| formula | space group | case | functional | remark | result | experimental value |
|---|---|---|---|---|---|---|
| barium indium oxide (Ba$_{4}$In$_{6}$O$_{13}$) | Iba2 | (100) slab | DFT (r2SCAN) | - | surface energy 0.92 J/m² | - |
| hexagonal PbPt | - | (20$\bar{2}$1) slab | DFT (r2SCAN) | - | surface energy 0.85 J/m² | - |
| SnZnCu$_{2}$Te$_{2}$Se$_{2}$ | C2 | - | HSE06 with spin-orbit coupling where it matters, at 300 K | - | density-of-states mass of the holes in HSE06 0.50 mₑ | - |
| Nb$_{8}$CrCo$_{7}$Sr$_{16}$O$_{48}$ | C2/m | - | r2SCAN+U | - | density 5.92 g/cm³; energy above competing phases 0 meV/atom | - |
| lithium titanium vanadium oxide (Li$_{3}$Ti$_{2}$V$_{3}$O$_{10}$) | P$\bar{1}$ | - | r2SCAN+U | - | net magnetic moment 0.00 μB per atom | - |
| SrMg9Pt2 | I41/amd | - | DFT (r2SCAN) | - | shear modulus 20 GPa; Young's modulus 52 GPa | - |
| Co-Ni compound Co$_{13}$Ni$_{2}$ | P$\bar{1}$ | (001) slab | DFT (r2SCAN) | - | work function 4.91 eV | - |
| strontium scandium oxide (Sr$_{3}$Sc$_{2}$O$_{6}$) | R$\bar{3}$c | (10$\bar{1}$4) slab | band alignment in G0W0 (on r2SCAN's bands) | about 1.2 eV more on a face of like energy | ionisation energy by G0W0 5.35 eV; electron affinity by G0W0 -0.71 eV | - |
| tetragonal GeS$_{2}$ | I$\bar{4}$2d | - | DD-r2SCANH with spin-orbit coupling | - | calculated band gap 4.02 eV | GeS2 (phase not stated): band gap 3.4 eV |
| platinum cadmium hydride (Pt$_{2}$CdH$_{2}$) | I4/mmm | - | DFT (r2SCAN) | - | net magnetic moment 0.00 μB per atom | - |
| In$_{36}$AgTe$_{17}$Se$_{18}$ | Cm | - | r2SCAN+rVV10 | - | formation energy -0.49 eV per atom | - |
| Ti-Re compound TiRe | Pm$\bar{3}$m | - | DFT (r2SCAN) | - | shear modulus 80 GPa; Young's modulus 216 GPa | - |
| Y2ZrN | Immm | (015) surface | r2SCAN+rVV10 | - | surface energy 1.48 J/m² | - |
| Tb2NiGa | Amm2 | (001) surface | RPA, on RPBE's structures | - | adsorption energy of CO in the RPA -2.08 eV | - |
| copper magnesium indium telluride (CuMgInTe$_{3}$) | Cm | - | DFT (r2SCAN) | - | volume 31.5 Å³ per atom | - |
| Tl2BiSbTe4 | P2/m | - | r2SCAN+rVV10 | - | bulk modulus 35 GPa | - |